First-principles data

subsurface interstitial S under the ferromagnetic Co(0001) surface, 2.1 S atoms/nm², most stable site 2.15 to 4.3 Å deep; rev-vdW-DF2 (remark: metastable, as a structure with a displaced host atom lies lower); largest displacement of a host atom 0.68 Å; strain energy of the host lattice 3.04 eV
subsurface Cl_i in TaSi2(10-12) (Si termination), Cl coverage of 1.0 atoms/nm², most favorable site at most 2.15 Å beneath the surface; rev-vdW-DF2 (remark: a host atom moved far off its site; metastable, as a structure with a displaced host atom lies over 1 eV lower); largest displacement of a host atom 1.47 Å; strain energy of the host lattice 4.67 eV
the transition state for diffusion of O into the Ru(0001) surface, the most weakly bound atom of an adsorbed layer of 10.5 O atoms/nm² (6 per cell), with the others left on the surface, between its most stable site up to 2.15 Å deep and that 2.15 to 4.3 Å deep; rev-vdW-DF2; largest displacement of a host atom (in the cell, from all its O atoms together) 0.34 Å; strain energy of the host lattice (in the cell, from all its O atoms together) 2.80 eV
δ-Ni2Si(100), Ni termination, with H in a subsurface interstitial site, with b < a < c, 9.6 H/nm² adsorbed layer (5 per cell), its most weakly bound atom at the lowest-energy site at depths up to 2.15 Å, the rest of the layer staying on the surface; rev-vdW-DF2; largest displacement of a host atom (in the cell, from all its H atoms together) 0.27 Å; strain energy of the host lattice (in the cell, from all its H atoms together) 0.53 eV
Si adatom on Cu(110), 1.8 × 10¹⁴ Si atoms/cm², lowest-energy position; rev-vdW-DF2; largest displacement of a host atom 0.15 Å; strain energy of the host lattice 0.13 eV
the transition state for diffusion of C into the Al/Ru-terminated RuAl(110) surface, 1.3 C atoms/nm², between its most stable site up to 2.15 Å deep and that 2.15 to 4.3 Å deep; rev-vdW-DF2; largest displacement of a host atom 0.87 Å; strain energy of the host lattice 2.13 eV
subsurface F_i in ScSi(010) (Sc termination), c < a < b axes, F loading 1.7 atoms/nm², preferred subsurface site, 2.15–4.3 Å deep; rev-vdW-DF2; largest displacement of a host atom 0.20 Å; strain energy of the host lattice 0.46 eV
transition state for diffusion of N into the Si/Ti-terminated C54-TiSi2(131) surface, axes a < b < c, the most weakly bound atom of an adsorbed layer of 9.5 N atoms/nm² (7 per cell), with the others left on the surface, between its most stable site up to 2.15 Å deep and that 2.15 to 4.3 Å deep; rev-vdW-DF2 (remark: the layer reconstructs the surface, and other reconstructions may be lower); largest displacement of a host atom (in the cell, from all its N atoms together) 1.20 Å; strain energy of the host lattice (in the cell, from all its N atoms together) 4.04 eV